Experiment gives Ga on BN (cubic) a work of adhesion of 0.225 J/m² (1373 K, liquid metal, wetting angle). Within r2SCAN+rVV10, the Ga(010)–BN(0001) (layered boron nitride structure) interface (remark: this method failed its lab check) is found to have an ideal work of separation of 0.31 J/m2, a work of adhesion W_ad (at most 2γ_metal) of 0.31 J/m2 and a θ_c of 140 °.
the interface between Ni and SiGe(110) was studied in r2SCAN with HSE06 band edges, where its n-type Schottky barrier height equals 0.64 eV and its p-type Schottky barrier height equals 0.40 eV.
Within r2SCAN+rVV10, I-42m Zr3GeO8(101) on F-43m TmNiSb(110) is found to have an ideal work of separation of 1.90 J/m2 and a shortest nearest-neighbor distance across the interface of 2.08 angstrom.
Within r2SCAN+rVV10 with HSE06 band edges, Pnma PtSi(101) on Pm-3m LaAlO3(110) (remark: this method failed a lab check: a barrier's change between two metals on one substrate) is found to have an n-type Schottky barrier height of 1.20 eV and a p-type Schottky barrier height of 3.67 eV.
HgCdTe2(100) (P-4m2) [zincblende (110)] with a RuAl2(111) (Fddd) overlayer was studied in r2SCAN+rVV10, where its ideal work of separation equals 1.38 J/m2, its shortest nearest-neighbor distance across the interface equals 2.49 angstrom and its interface dipole Δ equals -0.15 eV.
the NaRhO2(0001) (R-3m)/SiC(111)B (F-43m) heterojunction was studied in r2SCAN+rVV10 with HSE06 band edges, where its valence band offset E_v(NaRhO2) − E_v(SiC) equals -1.10 eV and its conduction band offset E_c(NaRhO2) − E_c(SiC) equals -0.08 eV.
LaC2 on Ge(111) was studied in r²SCAN, where its specific interface energy γ_i equals -0.12 J/m2.
the interface between V3Ir and ZnO(10-10) was studied in r²SCAN, where its specific interface energy γ_i equals 1.13 J/m2.
the In0.0625Ga0.9375As0.8125Sb0.1875–AlAsSb (18.75% Sb) heterointerface, strained to AlAs0.8125Sb0.1875 (110) was studied in HSE06 + SOC, where its conduction band offset E_c(AlAs0.8125Sb0.1875) − E_c(In0.0625Ga0.9375As0.8125Sb0.1875) equals 0.314 eV, its valence band offset E_v(In0.0625Ga0.9375As0.8125Sb0.1875) − E_v(AlAs0.8125Sb0.1875) equals 0.507 eV, its calculated band gap E_g of In0.0625Ga0.9375As0.8125Sb0.1875 equals 0.830 eV and its calculated band gap E_g of AlAs0.8125Sb0.1875 equals 1.651 eV.
Within r2SCAN+rVV10 with HSE06 band edges, a Lu(10-10) (P6_3/mmc) contact to BaAu2O4(100) (I4_1/a) (remark: this method failed a lab check: a barrier's change between two metals on one substrate) is found to have an n-type Schottky barrier height of 1.04 eV and a p-type Schottky barrier height of 1.96 eV.
R-3m BaNiF6(11-20) on Cmcm CsCuO(110) was studied in r2SCAN+rVV10, where its ideal work of separation equals 0.91 J/m2, its shortest nearest-neighbor distance across the interface equals 2.80 angstrom and its interface dipole Δ equals 5.02 eV.
CaF2(111) (Fm-3m) with an Ag(111) (Fm-3m) overlayer was studied in r2SCAN+rVV10 (remark: this method failed a lab check: work of separation), where its ideal work of separation equals 0.41 J/m2.